Computed values

G0W0 with spin-orbit coupling gives BiNa3Sb2Se6 in No. 2 a theoretical band gap of 1.53 eV.
r²SCAN gives Ir2Pt3P10 (iridium platinum phosphide) in No. 14 a theoretical band gap of 0.77 eV.
HSE predicts that CrH2O4V in No. 31 has a theoretical band gap of 2.39 eV.
GW (G0W0 from r2SCAN) predicts that Sr7Al6HfO18 (strontium aluminum hafnium oxide) in No. 148 (start: r²SCAN) has a theoretical band gap of 6.29 eV.